Simulation summary

Q: What does DFT (r2SCAN) give for Hf2Zn [I4/mmm]?
A: The ρ(300 K) is 31 micro-ohm cm.

Q: What does DFT (r2SCAN) give for In3CrO6 [Ia-3]?
A: The formation energy is -2.0 eV per atom.

Task: estimate the DFT (r2SCAN) result for a (010) slab of CaNiIn4 [Cmcm] (spin-paired calculation).
Answer: γ_surf 0.8 J m⁻²

Q: What does r²SCAN+rVV10 give for Th2Se5 [Pbcn]?
A: The formation energy is -1.8 eV per atom.

Q: What does DFT (r2SCAN) give for LiCaAs [Pnma]?
A: The crystal density is 3.30 g/cc, the decomposition energy (negative if stable) is -81 meV/atom and the cohesive energy Ec is 3.41 eV per atom.

Q: What does AMSET without the carriers' screening of phonons (r²SCAN's bands fitted to HSE06's, with spin-orbit coupling) give for Sr3SbBO3 [P63/mmc]?
A: The Fröhlich scattering fraction for holes in the impurity-free crystal at 900 K is 93 %, the best-to-worst-axis S²σ ratio at 900 K from AMSET, at the hole concentration that maximises the best-axis S²σ is 1.7, the peak thermoelectric power factor (PF) for holes along the most favorable axis calculated with AMSET at 900 K is 4.6 μW/(cm K²), the electrical conductivity σ computed with AMSET for 10¹⁹ cm⁻³ hole doping at 900 K is 1 S/cm and the AMSET-calculated mobility at 900 K for a hole concentration of 10¹⁹ cm⁻³ is 1 cm²/Vs.

Q: What does r²SCAN+rVV10 give for LiY3Te4 [R-3m]?
A: The shear modulus of elasticity is 24 GPa and the Young modulus is 61 GPa.

Q: What does r²SCAN, at 300 K with vibrations give for MgTi4N5 [Immm]?
A: The vibrationally corrected r²SCAN volume at 300 K is 9.63 A^3/atom.

Task: estimate the DFT (r2SCAN) result for a (0001) slab of Y6C3Te2 [R-3m].
Answer: work function φ 3.5 eV

Task: estimate the r²SCAN, from the Fermi surface result for W5Ge3 [I4/mcm].
Answer: average unscreened plasma frequency 3.28 eV

Q: What does r²SCAN+rVV10 give for Mg2ZnSe2S [Cmc2_1]?
A: The highest principal lattice thermal conductivity (LTC) at 300 K from an r2SCAN phonon BTE calculation is 10.59 W/m-K.

Task: estimate the DFT (r2SCAN) result for BaCrF7 [P2_1/c].
Answer: shear modulus of elasticity 14 GPa and Young modulus 36 GPa

Q: What does DFT (r2SCAN) give for delafossite AgScO2 [R-3m]?
A: The bulk modulus B0 is 137 GPa.

Q: What does DFT (r2SCAN) give for a (211) slab of L21 Co2TiSi?
A: The γ_surf is 2.8 J m⁻².

Q: What does Boltzmann equation in r²SCAN give for chalcopyrite NaPN2?
A: The wave-like tunneling fraction of the lattice thermal conductivity at 300 K from the Boltzmann transport equation with r2SCAN is 2.04 %, the κL,max/κL,min at 300 K (r2SCAN, BTE) is 1.10, the r2SCAN BTE phonon thermal conductivity κph in the direction of poorest heat conduction at 300 K is 16.85 W/m-K, the mean ratio of phonon line width to phonon frequency at 300 K (DFT-BTE, r2SCAN) is 1.29 % and the lattice thermal conductivity (κxx + κyy + κzz)/3 at 300 K (r2SCAN, BTE) is 17.95 W/m-K.

Task: estimate the TASK result for SnGeO3 [R-3].
Answer: calculated difference between the minimum direct gap and the fundamental gap with the TASK functional 0.97 eV

Q: What does Boltzmann equation in r²SCAN give for Lu(SeO3)Cl [Pnma]?
A: The wave-like tunneling fraction of the lattice thermal conductivity at 300 K from the Boltzmann transport equation with r2SCAN is 9.60 %, the κL,max/κL,min at 300 K (r2SCAN, BTE) is 3.05, the r2SCAN BTE phonon thermal conductivity κph in the direction of poorest heat conduction at 300 K is 1.24 W/m-K, the mean ratio of phonon line width to phonon frequency at 300 K (DFT-BTE, r2SCAN) is 2.52 %, the lattice thermal conductivity (κxx + κyy + κzz)/3 at 300 K (r2SCAN, BTE) is 2.40 W/m-K and the average lattice thermal conductivity at 300 K for a grain size of 20 nm (r2SCAN) is 1.35 W/m-K.

Q: What does r²SCAN with spin-orbit coupling give for Ag3Ta7O19 [P63/m]?
A: The proportion of Rashba-type spin texture at the CB edge calculated with r²SCAN is 0.00 % and the valley splitting Δv of the valence band edge at the r²SCAN level is 0.000 meV.

Task: estimate the r²SCAN+U with independent particles and r²SCAN+U's gap result for Ca3LaCr2Ti2O12 [P1].
Answer: electronic contribution to the relative permittivity at the independent-particle level 16.09, absorption coefficient at 589 nm 4.38 per μm and theoretical maximum solar cell efficiency for a film 50 nm thick 0.2 %

Task: estimate the HSE06 with spin-orbit coupling where it matters, over all directions result for Ba2ZrS4 [I4/mmm].
Answer: electron effective mass m* 0.30 m_0

Q: What does DFT (r2SCAN) give for HfCuGeAs [P4/nmm]?
A: The magnetization M is 0.0 μB per atom.

Task: estimate the DFT (r2SCAN) result for chalcopyrite silver aluminum telluride.
Answer: r2SCAN-calculated ε_inf 7.58

Q: What does Boltzmann equation in r²SCAN give for GdRhTe [F-43m] (remark: without scattering by spins)?
A: The κL,max/κL,min at 300 K (r2SCAN, BTE) is 1.00, the r2SCAN BTE phonon thermal conductivity κph in the direction of poorest heat conduction at 300 K is 4.86 W/m-K, the lattice thermal conductivity (κxx + κyy + κzz)/3 at 300 K (r2SCAN, BTE) is 4.86 W/m-K and the average lattice thermal conductivity at 300 K for a grain size of 20 nm (r2SCAN) is 2.51 W/m-K.

Q: What does ensemble Monte Carlo (on r²SCAN's valleys corrected by HSE06) give for LuCuO2 [R-3m] (remark: with imaginary phonons left out)?
A: The drift velocity of electrons in an electric field of 300 kV/cm is 0.87 10⁷ cm/s.

Task: estimate the strained cells' stresses (r²SCAN+rVV10) result for PbGe3Se4 [Pm].
Answer: longitudinal modulus used as AMSET input 58 GPa

Q: What does GW (G0W0 from r²SCAN) give for CsInO2 [P6_3/mmc]?
A: The calculated bandgap is 3.9 eV.

Q: What does r²SCAN+rVV10 give for ZnH2Se2O8 [P2_1/c]?
A: The crystal density is 3.83 g/cc, the decomposition energy (negative if stable) is 17 meV/atom and the cohesive energy Ec is 3.59 eV per atom.

Task: estimate the DFT (r2SCAN) result for CaMg8 [I4/mmm].
Answer: λ⟨ω²⟩ (r2SCAN, with any SOC correction) 125 meV² and ω_log (r2SCAN, with any SOC correction) 17.3 meV

Q: What does DFT (r2SCAN) give for a (113) slab of Pt5GaP [P4/mmm]?
A: The γ_surf is 1.5 J m⁻².

Q: What does DFT (r2SCAN) give for Y3Cu3Sb4 [I-43d]?
A: The ε(0) is 31.

Q: What does DFT (r2SCAN) give for Zr4CuP [P4/mcc]?
A: The crystal density is 6.74 g/cc, the decomposition energy (negative if stable) is 66 meV/atom, the cohesive energy Ec is 5.62 eV per atom and the density of states at the Fermi level is 0.81 per eV per atom.

Task: estimate the r²SCAN+rVV10 result for K3Nd(PO4)2 [P2_1/m].
Answer: V/N 14 A^3/atom